Zn2Ir3Fe in Cmmm | HSE06 | mean density of states in a window of roughly ±0.4 eV centred on E_F: 0.292 states/eV per atom | spin polarisation near the Fermi level: 7.55 % | largest single-site spin moment (m_max): 3.646 μB
CoIr4 in C2/m, neutral C at an interstitial site, 30 atoms/cell | PBEsol (remark: doubtful: it relaxed to a cell whose proportions differ from the given one's by over 8%) | mean density of states in a window of roughly ±0.4 eV centred on E_F: 1.077 states/eV per atom | spin polarisation near the Fermi level: -1.90 % | net spin magnetic moment per cell: 7.704 μB | largest single-site spin moment (m_max): 1.216 μB
Li2H6PtO6 in P-3, substitutional Na on the Li site, 1-in-6 replacement | HSE06+D3(BJ) | calculated widest band gap in the vicinity of the Fermi level: 4.431 eV | calculated energy of the lowest unoccupied state relative to the highest occupied state: 4.431 eV
Sn2PbTeO4Br2 in Amm2 | MS0 | directional harmonic mean hole mass ⟨1/m_h*⟩⁻¹: 1.381 m_e
PtRhFe4 in F-43m, neutral Rh-site vacancy, 24-atom cell, chemical potentials of the pure elements | mBEEF | formation energy E_f: 2.4 eV
BaAuSn3 in I4mm | PET-MAD-S 1.6 (machine-learned potential) | E_f: -0.6 eV/atom
In2NbHf5(1 0 0) surface in I4/mmm, thickness t = 4.3 Å | HSE06 | mean density of states in a window of roughly ±0.2 eV centred on E_F: 0.817 states/eV per atom
TiAlCu3 in R3m | r2SCAN | magnetic moment per atom: 0.1 μ_B/atom